Simulation summary

- rearranged form of bare β-Ga2O3(010), then modified (O replaced by 2 F: 0.7 per nm²), recoil ejection of GaF from the surface, collective kick of the GaF unit (shared ligands in) along the surface normal, outward, 3 Ga–O and 1 F–Ga bonds to the surface, Ga at −0.53 Å relative to the highest atom, 1.37 nm² cell, 0 K: r2SCAN molecular dynamics (remark: not checked against measurements) outward kinetic energy left to the GaF once it has escaped (estimated after a recoil of 16.23 eV) 3.13 eV